With HSE, we obtain for a (10-11)-oriented surface of trigonal Co1 F6 Mg1 Sr1 (P-31c, trigonal) (F-terminated, with F and Co beneath, from the bulk band edges) an ionization energy of 6.80 eV.
With HSE, we obtain for the V_N-Al_B associate in h-boron nitride (P63/mmc, hexagonal) an Eb (positive if bound) for Fermi energy at the valence band edge of 2.50 eV, an Eb (positive if bound) for Fermi energy at mid-gap of 2.53 eV and an Eb (positive if bound) for neutral pair from neutral constituents of 3.10 eV.
With r²SCAN, we obtain for a (010)-oriented surface of triclinic barium zinc pyrophosphate (P-1, triclinic) (ZnO2-terminated, with O beneath) a theoretical surface gap of 4.90 eV.
With r²SCAN+rVV10, we obtain for monoclinic Pd1 Si1 Te4 (C2/m, monoclinic) a heat of formation of -0.18 eV/atom.
With r²SCAN+rVV10, we obtain for monoclinic O1 S1 Sb2 Se1 (C2/m, monoclinic) a χ (monolayer) of 3.35 eV, a vertical distance between the top and bottom atoms of a layer of 3.54 Å, an interlayer spacing in the crystal of 5.46 Å and a shortest interlayer contact distance d_min of 3.60 Å.
With r²SCAN, we obtain for diffusion of interstitial Ge in cubic scandia (Ia-3, cubic) (bixbyite, q = 0) a ΔEm for 3D migration of 1.35 eV.
With HSE, we obtain for a Si_Ga center in tetragonal Ga1 N4 P1 Zn2 (I-4, tetragonal) a charge-state transition level (1+/0) referenced to the VBM of 3.84 eV and a charge-state transition level (1+/0) under the CBM of 0.04 eV.
With r²SCAN+rVV10, we obtain for CaMnC (P4/nmm) a vertical distance between the top and bottom atoms of a layer of 4.95 Å, a monolayer strain on release from the crystal of -0.9 %, an interlayer spacing in the crystal of 8.38 Å and a shortest interlayer contact distance d_min of 4.11 Å.
Calculations on a C_O center in orthorhombic Ge2 N2 O1 (Cmc21, orthorhombic) with HSE (remark: further charges may be stable) yield a charge-state transition level (4+/3+) referenced to the VBM of 0.18 eV, a charge-state transition level (4+/3+) under the CBM of 4.25 eV, a charge-state transition level (3+/2+) referenced to the VBM of 0.38 eV, a charge-state transition level (3+/2+) under the CBM of 4.05 eV, a charge-state transition level (2+/0) referenced to the VBM of 1.26 eV and a charge-state transition level (2+/0) under the CBM of 3.18 eV.
Calculations on a Cu_Al center in monoclinic Al2 Cu2 S3 Se1 (C2, monoclinic) with HSE yield a charge-state transition level (0/1-) referenced to the VBM of 0.39 eV, a charge-state transition level (0/1-) under the CBM of 2.46 eV, a charge-state transition level (1-/2-) referenced to the VBM of 1.30 eV and a charge-state transition level (1-/2-) under the CBM of 1.55 eV.
Calculations on an Al_Sn center in berndtite (tin disulfide) (P-3m1, trigonal) with HSE yield a charge-state transition level (1+/1-) referenced to the VBM of 0.89 eV and a charge-state transition level (1+/1-) under the CBM of 1.51 eV.
Calculations on a (001)-oriented surface of monoclinic Cu1 Pt2 S4 (P2/m, monoclinic) (terminated by half a plane of Pt, with Cu beneath, from the bulk band edges) with r²SCAN yield an ionization energy of 5.02 eV.